First-principles data

optB88-vdW//r²SCAN+rVV10 gives (2,4-dimethylpentadienyl)(ethylcyclopentadienyl)ruthenium adsorbed on a full inhibitor layer of acetic acid (bound by AcOH + NH2* → C2H3O2* + NH3; 4.3 per nm²) on amorphous Si3N4 with 4.3 NH2 and 4.3 NH per nm² (1.16 nm² cell) (remark: not checked against measurements; one patch of a glass that a learned potential made; the slab has a lower form) a molecular adsorption energy (negative if bound) of -1.20 eV.